1. BBr3 (P63/m), at 8 GPa: LDA G_VRH 27.71 GPa, aggregate Young's modulus Y (VRH) 71.53 GPa, c11 114.8 GPa, c12 36.09 GPa, c13 31.44 GPa
2. Pt3Pd2Co4Fe (#25), external pressure of 15 GPa: EAM (force field) volume 12 Å³ per atom
3. CdAg6Mg5 (#71): HSE06 volume 19 Å³ per atom
4. Cd3Zn2Se2Te3 (R3m): Stillinger-Weber (force field) G_VRH 23.90 GPa, aggregate Young's modulus Y (VRH) 61.93 GPa, c11 83.49 GPa, c12 34.06 GPa, c13 32.57 GPa, c33 89.85 GPa